Simulation summary

Calculations on a regular Si-Si bond near the SiO$_{2}$/Si(001) interface (model 2) (1.9 Å into the Si from interface 1, total charge 0, reaction: Si-Si + HF → Si-F + H-Si) with HISS (remark: one path at one site in one model; an end point may not be fully relaxed; the path dips below its start; the reactants have a lower arrangement; not checked against measurements) yield an activation energy of the forward reaction of 1.75 eV and an energy difference between final and initial states, E$_{f}$ − E$_{i}$ of -1.00 eV.

Calculations on N-vacancy defect near the interface between SiO$_{2}$ and GaN(1$\bar{1}$00) (3.3 Å into the GaN from interface 1, total charge +1, reaction: the N vacancy + H2 → 2 H on its cations) with HSE06 hybrid DFT (remark: one path at one site in one model; not checked against measurements) yield an activation energy of the forward reaction of 0.19 eV, a reverse reaction barrier of 1.19 eV and an energy difference between final and initial states, E$_{f}$ − E$_{i}$ of -0.99 eV.

Calculations on a Ga dangling bond back-bonded to three As atoms near the Al$_{2}$O$_{3}$/In$_{0.5}$Ga$_{0.5}$As(110) interface (1.2 Å into the In0.5Ga0.5As from interface 1, the upper (110) face of In0.5Ga0.5As against Al2O3, total charge 0, reaction: Ga• + NH3 → Ga-NH2 + H) with HSE06 hybrid DFT (remark: one path at one site in one model; the dangling bond's spin starts on another atom; the released atom ends up bonded, not free; not checked against measurements) yield an activation energy of the forward reaction of 1.15 eV, a reverse reaction barrier of 1.82 eV and an energy difference between final and initial states, E$_{f}$ − E$_{i}$ of -0.67 eV.

Calculations on a host O atom near the interface of GeO$_{2}$ on Ge(001) (0.6 Å into the amorphous GeO2 from interface 1, total charge +1, reaction: H in a bond of the channel → H on the interface's O) with HSE06 hybrid DFT (remark: one path at one site in one model; an end point may not be fully relaxed; more than one step, with one saddle converged; the path dips below its start; the reactants have a lower arrangement; not checked against measurements) yield an activation energy of the forward reaction of 0.76 eV.

With HSE06 hybrid DFT, we obtain for an oxygen vacancy near the a-SiO$_{2}$/β-Ga$_{2}$O$_{3}$($\bar{2}$01) interface (6.1 Å into the β-Ga2O3 from interface 1, total charge 0, reaction: the O vacancy + H2 → 2 H on its cations) (remark: one path at one site in one model; the H2 is bound to the site; not checked against measurements) an activation energy of the forward reaction of 0.06 eV, a reverse reaction barrier of 1.69 eV and an energy difference between final and initial states, E$_{f}$ − E$_{i}$ of -1.63 eV.

Calculations on Ge_2Si≡Ge• near SiO$_{2}$ on relaxed Si$_{0.25}$Ge$_{0.75}$(001) (0.5 Å into the Si0.25Ge0.75 from interface 2, total charge 0, reaction: Ge• + HF → Ge-F + H) with r2SCAN meta-GGA (remark: one path at one site in one model; the released atom ends up bonded, not free; not checked against measurements) yield an activation energy of the forward reaction of 1.21 eV, a reverse reaction barrier of 1.39 eV and an energy difference between final and initial states, E$_{f}$ − E$_{i}$ of -0.18 eV.

With HISS, we obtain for an O vacancy in the near-interface region of SiO$_{2}$ on strained Si$_{0.5}$Ge$_{0.5}$(001) (matched to Si) (0.9 Å into the Si0.5Ge0.5 from interface 1, total charge 0, reaction: Si-Si + HF → Si-F + H-Si) (remark: one path at one site in one model; the reactants have a lower arrangement; not checked against measurements) an activation energy of the forward reaction of 0.86 eV and an energy difference between final and initial states, E$_{f}$ − E$_{i}$ of -1.83 eV.

With HISS, we obtain for an O vacancy near the interface of nitrided SiO2 on the polar faces of 4H-SiC (0.4 Å into the amorphous SiO2 from interface 1, the Si face, (0001), of 4H-SiC against nitrided SiO2, total charge 0, reaction: Si-Si + NH3 → Si-NH2 + H-Si) (remark: one path at one site in one model; an end point may not be fully relaxed; may include a change elsewhere in the stack; more than one step, with one saddle converged; the path dips below its start; not checked against measurements) an activation energy of the forward reaction of 0.65 eV.

With RPBE, we obtain for an As dangling bond (backed by two Ga and one As) near the interface of Al2O3 on As-terminated GaAs(001) (1.2 Å into the GaAs from interface 1, the upper As-terminated (001) face of GaAs against Al2O3, total charge 0, reaction: among the atoms of As• + HCl, a step that breaks Cl-H and forms As-H) (remark: one path at one site in one model; a more direct path may be much lower; not checked against measurements) an activation energy of the forward reaction of 0.04 eV and a reverse reaction barrier of 1.55 eV.

Calculations on an O dangling bond (one Si neighbour) near the interface of SiO$_{2}$ on Si-matched strained Si$_{0.75}$Ge$_{0.25}$(110) (5.7 Å into the amorphous SiO2 from interface 1, total charge 0, reaction: O-H → bare O + H on a nearby anion) with RPBE (remark: one path at one site in one model; not checked against measurements) yield an activation energy of the forward reaction of 2.37 eV, a reverse reaction barrier of 0.16 eV and an energy difference between final and initial states, E$_{f}$ − E$_{i}$ of 2.21 eV.

With r2SCAN+rVV10, we obtain for O-vacancy defect near the interface of an amorphous La$_{2}$O$_{3}$ film on amorphous SiO$_{2}$ (1.2 Å into the amorphous SiO2 from interface 1, total charge 0, reaction: Si-Si + H2 → Si-H + H-Si) (remark: one path at one site in one model; may include a change elsewhere in the stack; not checked against measurements) an activation energy of the forward reaction of 2.18 eV, a reverse reaction barrier of 2.55 eV and an energy difference between final and initial states, E$_{f}$ − E$_{i}$ of -0.37 eV.

With r2SCAN+rVV10, we obtain for O-vacancy defect near the interface of an amorphous HfO$_{2}$ film on amorphous SiO$_{2}$ (model #2) (5.3 Å into the amorphous SiO2 from interface 1, total charge 0, reaction: Si-Si + H2 → Si-H + H-Si) (remark: one path at one site in one model; not checked against measurements) an activation energy of the forward reaction of 1.81 eV, a reverse reaction barrier of 2.96 eV and an energy difference between final and initial states, E$_{f}$ − E$_{i}$ of -1.16 eV.